Simulation summary

formula	case	functional	remark	result
pristine GaN(10-10)	ordered monolayer of the carboxylic acid C5H10O2 (R-COOH → RCOO* + H*, R = butyl, H* on a surface anion)	BEEF-vdW on rev-vdW-DF2 geometries	this kind of calculation missed its lab check	grafting density σ with minimum energy per molecule (σ = 2.43, 3.04 or 4.06) 2.43 molecules/nm²
the reaction CH3CH2I* → CH2CH2I* + H* on Ru(0001) precovered with 4.9 I per nm²	1.02 nm² cell	r²SCAN+rVV10//rev-vdW-DF2	not checked against measurements; an adsorbed state may be short-lived	reaction energy E_rxn, non-interacting separate adsorbates 0.49 eV